First-principles data

## rhombohedral BaTiO3, ruthenium in an interstitial position
HSE06 results
d_min(Ru–O), q = +6: 1.71 Å
d_min(Ru–O), q = +5: 1.76 Å
d_min(Ru–O), q = +4: 1.89 Å
d_min(Ru–O), q = +3: 1.92 Å
d_min(Ru–O), q = +2: 2.02 Å
d_min(Ru–O), q = +1: 2.05 Å